Formula; Space group; Method; Result
MnFe3Co8Ga4; #166; r2SCAN; "Mn 3d projected DOS at the Fermi level (states/eV per Mn atom) 0.42; Fe 3d projected DOS at the Fermi level (states/eV per Fe atom) 0.13; Co 3d projected DOS at the Fermi level (states/eV per Co atom) 0.58; Ga 4s projected DOS at the Fermi level (states/eV per Ga atom) 0.025; Ga 4p projected DOS at the Fermi level (states/eV per Ga atom) 0.17"
Zr6PdZn5; #71; r2SCAN; "Zr 4d projected DOS at the Fermi level (states/eV per Zr atom) 0.88; Pd 4d projected DOS at the Fermi level (states/eV per Pd atom) 0.65; Zn 3d projected DOS at the Fermi level (states/eV per Zn atom) 0.009"
Sc6AsSe3S2; #12; r2SCAN; "Sc 3d projected DOS at the Fermi level (states/eV per Sc atom) 0.81; As 4s projected DOS at the Fermi level (states/eV per As atom) 0.006; As 4p projected DOS at the Fermi level (states/eV per As atom) 0.068; Se 4p projected DOS at the Fermi level (states/eV per Se atom) 0.069; S 3p projected DOS at the Fermi level (states/eV per S atom) 0.031"
Mg3Hf2TaN6; C2/m; r2SCAN; "Hf 5d projected DOS at the Fermi level (states/eV per Hf atom) 0.23; Ta 5d projected DOS at the Fermi level (states/eV per Ta atom) 0.75; N 2p projected DOS at the Fermi level (states/eV per N atom) 0.075"
La2Fe2Ge2C; C2/m; r2SCAN; "La 5d projected DOS at the Fermi level (states/eV per La atom) 0.15; La 4f projected DOS at the Fermi level (states/eV per La atom) 0.020; Fe 3d projected DOS at the Fermi level (states/eV per Fe atom) 0.19; Ge 4s projected DOS at the Fermi level (states/eV per Ge atom) 0.006; Ge 4p projected DOS at the Fermi level (states/eV per Ge atom) 0.057; C 2p projected DOS at the Fermi level (states/eV per C atom) 0.026"
AuZn; P2/m; r2SCAN; "Au 5d projected DOS at the Fermi level (states/eV per Au atom) 0.052; Zn 3d projected DOS at the Fermi level (states/eV per Zn atom) 0.004"
LaScPt2Cu; #119; r2SCAN; "La 5d projected DOS at the Fermi level (states/eV per La atom) 0.66; La 4f projected DOS at the Fermi level (states/eV per La atom) 0.069; Sc 3d projected DOS at the Fermi level (states/eV per Sc atom) 0.60; Pt 5d projected DOS at the Fermi level (states/eV per Pt atom) 0.12; Cu 3d projected DOS at the Fermi level (states/eV per Cu atom) 0.075"
Ag2PdCl5; Cmcm; r2SCAN+rVV10; "Ag 4d projected DOS at the Fermi level (states/eV per Ag atom) 0.041; Pd 4d projected DOS at the Fermi level (states/eV per Pd atom) 0.23; Cl 3p projected DOS at the Fermi level (states/eV per Cl atom) 0.071"